First-principles data

Formula & Space group & Case & Method & Remark & Result \\
\hline
the reaction CH3CH* + O* → CH2CH* + OH* on W(110) & - & - & optB88-vdW//rev-vdW-DF2 & the same calculation in rev-vdW-DF2 missed its lab check & barrier height from the separately adsorbed reactants 1.43 eV \\
F_O defect in amorphous InGaZnO4 with a low mass density of 4.75 g cm⁻³ & - & at an O site originally bonded to Ga at 1.82 Å, In at 2.07 Å, In at 2.17 Å & DFT (r2SCAN) & a learned potential made the glass; not checked against measurements; one site in one model & ΔE for filling V_O with ½F2 (q = 0 → +1, EF = E_CBM, negative if favorable) -4.28 eV; ΔE for filling V_O with ½F2 (q = +2 → +1, EF = E_CBM, negative if favorable) -5.64 eV \\
adlayer of dmbd on Ru(10-15) & - & 1.35 nm² cell, dmbd: 2,3-dimethylbutadiene & rev-vdW-DF2 & a forced packing, past saturation & work function of the adsorbate-covered surface at 3.7 per nm² 3.35 eV; adsorbate Bader charge, averaged over the adlayer, at 3.7 adsorbates/nm² -0.49 e \\
gas-phase reaction AsCl2(NEt2) → AsCl2 + NEt2 & - & - & CCSD(T)//PBE0-D3(BJ) & not checked against measurements & bond dissociation enthalpy (BDE) at 298 K 252.8 kJ mol⁻¹ \\
a-SiO2 (4.1 OH/nm²) & - & tetrakis(dimethylamido)zirconium adsorbed, 1.45 nm² cell, gas at 10 Pa & transition-state theory on ωB97M-V//r2SCAN+rVV10 & not checked against measurements; one patch of a glass that a learned potential made; the slab has a lower form & log10 θ_mol,eq (fractional, non-reactive) at 250 °C -5.5 \\
diamond cubic Si & Fd-3m & S on Si's site next to interstitial Cl, charge +1, atom: Si with 3 Si at 2.33 to 2.38 Å, 1 S at 2.34 Å and 1 Cl at 3.00 Å, 2.3 Å from the defect & PBEsol ΔSCF on r2SCAN geometries & such values missed their lab check; one k-point can split like atoms by about 0.3 eV; the frozen core may make Si's shifts 10 to 20% too large & Si 2p core-level binding energy shift from the defect-free crystal 0.90 eV \\
In-Ga-O in the amorphous phase (In:Ga at. ratio 3:1) & - & In atom (neighbours O at 2.16, 2.19, 2.20, 2.21 and 2.25 Å; H at 1.81 Å; nearest metal In at 3.24 Å; 1.81 Å from the defect) at interstitial H (charge -1; as H on metal; nearest metals In at 1.8 Å, In at 2.1 Å, In at 3.1 Å, In at 3.5 Å and In at 3.7 Å) & HSE06 on r2SCAN geometries & such values missed their lab check, which had only other elements; a learned potential made the glass; usually not the lowest form at this charge; the sign means little, as η is near 1 & ¹¹⁵In quadrupolar coupling constant C_Q -216 MHz; EFG asymmetry parameter η 0.97 \\
dicobalt hexacarbonyl tert-butylacetylene adsorbed on bare Co(0001) & - & coverage 0.68 per nm², intact & vdW-DF2 & the same calculation in r2SCAN+rVV10 missed its lab check & adsorption energy (negative if bound) -1.08 eV \\
reaction MoH2Cp2* + O* → MoH2(Cp)* + cyclo[CH(O)CHCHCHCH]* on Mo(110) precovered with 11.4 O per nm² & - & 1.75 nm² cell & RPBE//rev-vdW-DF2 & the layer rearranges into a lower form than its reference; the layer has a lower arrangement that the search missed; the barrier may be far too high, as the path may not begin at the reactant's lowest pose; the barrier may be too low, as DFT didn't follow the whole path; DFT didn't follow the whole path & barrier height from the separately adsorbed reactants 1.46 eV \\
gas-phase dissociative electron attachment e⁻ + Ru(Me-amd)2(CO) → Ru(Me-amd)(CO) + Me-amd⁻ & - & Me-amd: N,N'-dimethylacetamidinato & PBE0-D3(BJ)//ωB97X-D3(BJ) & not checked against measurements & 0 K thermochemical threshold energy 1.95 eV \\
cluster of 6 W atoms on Al(111) & - & lowest heaped or upright form & r2SCAN+rVV10 & - & shortest W-W bond length in the cluster 2.42 Å; closest contact with a surface Al atom 2.53 Å; net Hirshfeld spin moment of the cluster 0.0 μ_B; cluster–support adhesion energy, E_adh (gas-phase cluster fixed in the adsorbed geometry as reference, positive for binding) 14.64 eV \\
monoclinic ZrO2 & P21/c & C on O's site, charge -1, spin 1/2, on the O site with 4 Zr at a mean 2.21 Å, about C1 symmetry, nucleus: Zr with 6 O at 2.10 to 2.25 Å and 1 C at 2.24 Å, 2.24 Å from the atom with the most spin & PBEsol on HSE06 geometries & this charge is never the stable one & ⁹¹Zr quadrupole coupling constant CQ 30.9 MHz; N↑ − N↓ in the atom's Voronoi cell 0.001 electrons \\
gas-phase electron-impact dissociative ionization e + SiF2(OH)2 → SiF2(OH)⁺ + OH + 2e & - & - & r2SCAN-D4//ωB97X-D3(BJ) & not checked against measurements & 0 K thermochemical threshold energy 14.03 eV \\
hexagonal Ir6Sn5B2 & P-62m, No. 189 & r2SCAN structure & hybrid DFT (HSE06) & - & resistivity–mean free path product for transport along a, constant-λ approximation 39.5 ×10⁻¹⁶ Ω m²; c-axis ρ₀λ figure of merit in the constant-mean-free-path approximation 18.7 ×10⁻¹⁶ Ω m²; ratio λ/⟨σ⟩ of mean free path to direction-averaged conductivity (constant λ) 28.8 ×10⁻¹⁶ Ω m² \\
Co(PF3)4 adspecies on the Si termination of CoSi2(111) & - & - & RPBE//rev-vdW-DF2 & the same calculation in rev-vdW-DF2 missed its lab check; the surface itself rearranges & E_form using solid Co and HF, PH3 and H2 gases as references -4.32 eV \\
amorphous In-Ga-Zn oxide (In:Ga:Zn = 1:2:1) & - & O atom (bonded to 2 Ga and 1 Zn; 2.41 Å from the defect) at an O vacancy holding two H (charge +2; as one H on metal and a hydroxyl; the missing O was bonded to 1 In, 2 Ga and 1 Zn; nearest metals Ga at 1.7 Å, Ga at 2.2 Å, In at 2.4 Å, Zn at 2.5 Å and Zn at 3.6 Å) & HSE06 on r2SCAN geometries & such values missed their lab check; a learned potential made the glass & ¹⁷O quadrupolar coupling constant C_Q 5.88 MHz \\
neutral Be atom interacting with a neutral Kr atom in vacuum & - & lowest electronic state found, head-on collision, by centre-of-mass energy & scalar-relativistic Hartree-Fock & not checked against measurements & internuclear separation at closest approach for E = 1000 eV 0.3345 Å; internuclear separation at closest approach for E = 3000 eV 0.1958 Å \\
LaRh & Cmcm & r2SCAN structure, axes a < c < b & LAK + Boltzmann transport with a constant mean free path & the same calculation in r2SCAN missed its lab check & Hall carrier concentration nH at 295 K (from the magnitude of the mean RH) 1.25 ×10²² cm⁻³; μH/λ at 295 K (mean free path λ in nm) 1.71 cm² V⁻¹ s⁻¹ \\
hydrogen interstitial defect in amorphous In-Ga-Zn oxide of metal composition In:Ga:Zn = 1:4:1 & - & 174-atom sample no. 1 & DFT (r2SCAN) & a learned potential made the glass; not checked against measurements & mean O-site energy relative to the most stable form identified, over all O sites, +1 charge state 0.77 eV; energy scatter (1σ) over all O sites, charge +1 0.36 eV \\
polar orthorhombic HfO2 & Pca21, No. 29 & pair made of H in an interstitial position and an O self-interstitial (H_i–O_i), in its lowest form at each charge & hybrid DFT (HSE06) & not checked against measurements & V_rel (q = -3, EF = VBM) 11.3 Å3; relaxation volume in charge state -3 with the Fermi level at the conduction band minimum 7.1 Å3; dE_f/dε_∥ ((001) biaxial strain, tension positive, charge state -3, EF = E_VBM) -105 meV/%; ∂E_form/∂ε for [100] uniaxial loading with free lateral relaxation, tensile strain positive, charge -3, Fermi energy at the VBM 48 meV/% \\
Ge–H bond cleavage by F⁻ in the germanium cluster model GeH(GeH3)2–H in aqueous solution & - & 6 further explicit waters, etchant at 1 mol/L, direct path with no adduct & PBE0-D3(BJ)/SMD//B3LYP-D4 & this method missed its lab check; ωB97M-V's barriers for Ge and SiGe are far above those from measured etch rates & overall free-energy barrier ΔG‡ (25 °C, largest climb from the reactants or any earlier minimum) 154.1 kJ mol⁻¹; log10 of the pseudo-first-order Eyring rate constant per bond in s⁻¹ at 25 °C and 1 mol/L etchant -14.2 \\
Al0.25Ga0.75N capped with Si3N4 on its polar surfaces & - & N atom (bonded to 1 H at 1.02 Å and 2 Si at 1.69 to 1.80 Å; 5.2 Å into the amorphous Si3N4 from the interface at the metal face (0001) of Al0.25Ga0.75N) in a stack & HSE06 ΔSCF & atoms' shifts narrowly missed their lab check; one small model of the interface; includes this model's interface dipole & nitrogen 1s binding energy minus its average over the interior of the Al0.25Ga0.75N 0.25 eV \\
TaBr5(g) + 9/4 Si2H6(g) → TaSi2(s) + 5/2 SiBr2(g) + 27/4 H2(g) & - & - & ωB97M(2) with measured sublimation enthalpies and rev-vdW-DF2's formation energy of the solid & the same calculation in ωB97M-V missed its lab check & enthalpy change of the reaction at 298 K 1.44 eV \\
reaction acac* → CH3C(CH)O* + CH3CO* on Al-terminated RuAl(100) & - & acac: acetylacetonate & harmonic transition-state theory on r2SCAN+rVV10//rev-vdW-DF2 & the same calculation in rev-vdW-DF2 missed its lab check on barriers & log10 kf(200 °C) in s⁻¹ 8.4; log10 kf(300 °C) in s⁻¹ 9.2; log10 kf(400 °C) in s⁻¹ 9.8; log10(k_rev/s⁻¹) at 300 °C, per site at unit coverages 11.2 \\
gaseous AsCl2Br⁺ & - & doublet, cation of: bromodichloroarsine & ωB97X-D3(BJ) & - & harmonic normal-mode frequency no. 1 of 6 counted from the lowest 123 cm⁻¹; harmonic normal-mode frequency no. 2 of 6 counted from the lowest 142 cm⁻¹; harmonic normal-mode frequency no. 3 of 6 counted from the lowest 172 cm⁻¹; harmonic normal-mode frequency no. 4 of 6 counted from the lowest 336 cm⁻¹; harmonic normal-mode frequency no. 5 of 6 counted from the lowest 475 cm⁻¹; harmonic normal-mode frequency no. 6 of 6 counted from the lowest 497 cm⁻¹ \\
Ge(100)-(2×1), with one SH and one H on each dimer, and every SH on the same side of the row & - & band of the Ge-H stretch of GeH bonded to three Ge (4 modes per cell), 1.3 nm² cell & rev-vdW-DF2 & not checked against measurements & IR band intensity per simulation cell (electric field along the surface normal) 40 km/mol \\
In-Ga-Zn oxide (amorphous, 2:1:3 metal atomic ratio) & - & Ga atom (bonded to 4 O; 3.21 Å from the defect) at an O vacancy holding two H (charge 0; as two H on metals; the missing O was bonded to 1 In, 1 Ga and 2 Zn; nearest metals Ga at 1.9 Å, Zn at 2.1 Å, Zn at 2.1 Å, In at 2.4 Å and Zn at 3.3 Å) & DFT (r2SCAN) & such values missed their lab check; a learned potential made the glass & ⁷¹Ga quadrupole coupling constant (C_Q) 9.9 MHz; EFG asymmetry parameter η 0.81 \\
the reaction Cu(Me-amd)* + O* → Cu(CH3NC(CH3)NCH2)* + OH* on Cu(111) & - & Me-amd: N,N'-dimethylacetamidinate & optB88-vdW//rev-vdW-DF2 & the same calculation in rev-vdW-DF2 missed its lab check & barrier height from the separately adsorbed reactants 0.82 eV \\
clean α-Al2O3(0001) surface & - & surface O atom (bonded to 3 Al, and to Cl of the adsorbate; 0.1 Å below the adsorbate-free surface's top heavy atom) beside reacted Cl2 (split into Cl (on O) and Cl (on Al)), coverage 0.73 per nm² & r2SCAN+rVV10 & other products may be lower & shortest O-Al bond distance 1.85 Å; largest bonded O–Al distance 2.11 Å; O–Cl(ads) bond length 1.69 Å \\
ligand-exchange equilibrium [La(H2O)9]³⁺ + NO3⁻ ⇄ [La(NO3)(H2O)7]²⁺ + 2 H2O in aqueous medium & - & ligand, in any protonation state: nitrate & LC-ωPBE-D3(BJ)/SMD//B3LYP-D4 with no outer waters & the same calculation in ωB97M-V/SMD missed its lab check; the method's mean absolute error on like measurements is 8.8 log units & log10 of the stability constant at 25 °C 0.9 \\
gaseous SeI & - & name: selenium monoiodide & ωB97M-V//ωB97X-D3(BJ) & not checked against measurements; probably a little low, as the bonds to iodine come out too short & EA_v 2.34 eV; anion VDE 2.47 eV \\
beta-Ga2O3 & C2/m & Al on Ga's site, tetrahedral Ga site, neutral, 1e20 defects/cm³ & PBEsol (partly with r2SCAN force constants) + T-matrix and Boltzmann transport & the same calculation in r2SCAN missed its lab check & average mass-only phonon-defect scattering rate at 1.5 THz 0.16 ns⁻¹; average mass-only phonon-defect scattering rate at 2 THz 0.63 ns⁻¹; average mass-only phonon-defect scattering rate at 3 THz 3.4 ns⁻¹; average mass-only phonon-defect scattering rate at 4 THz 15 ns⁻¹; average mass-only phonon-defect scattering rate at 6 THz 32 ns⁻¹ \\